{"compound": "hydroxylated (-111) surface of monoclinic ZrO2 with 4.5 bridging OH groups per nm²", "system": "surface Zr atom (bonded to 7 O and H, and to Si of the adsorbate; 1.2 Å below the adsorbate-free surface's top heavy atom) beside reacted SiH2I2 (split into SiH2 (on O and Zr), I (on Zr) and I (with no bond to the surface)), coverage = 0.75/nm2", "method": "r2SCAN ΔSCF on r2SCAN+rVV10 geometries", "remark": "its lab check passed, but had no case like this; other products may be lower; less sure, as electrons probably drifted into a level that the hole pulls down; less sure for a transition metal in a compound", "core-level Zr 3d5/2 binding-energy shift (relative to the substrate's own line) [eV]": 0.27, "final-state (screening) part of the Zr 3d5/2 shift (relative to the substrate's own line) [eV]": 0.00}
{"compound": "hydroxylated α-cristobalite SiO2(101) (single silanols, 4.9 OH/nm²)", "system": "Zr atom (in C6H18N3Zr; bonded to 3 N, and to 2 O of the surface) of the adsorbed product of the step O-H* + Zr(NMe2)4 → O-Zr(NMe2)3* + HNMe2, coverage = 0.61/nm2", "method": "r2SCAN ΔSCF on r2SCAN+rVV10 geometries", "remark": "not checked against measurements; the product may have lower forms; less sure for a transition metal in a compound", "core-level Zr 3d5/2 binding-energy shift (relative to Zr bonded to 4 N in gaseous Zr(NMe2)4) [eV]": 0.94, "initial-state part of the Zr 3d5/2 shift (relative to Zr bonded to 4 N in gaseous Zr(NMe2)4) [eV]": 1.34, "final-state (screening) part of the Zr 3d5/2 shift (relative to Zr bonded to 4 N in gaseous Zr(NMe2)4) [eV]": -0.40}